Computed values

| compound | symmetry | functional | energy relative to the composition-weighted average of HfTiO4 and ZrTiO4 in their P2/c forms [meV per atom] |
|---|---|---|---|
| HfZrTi2O8 | P2 | AM05 | 0.108 |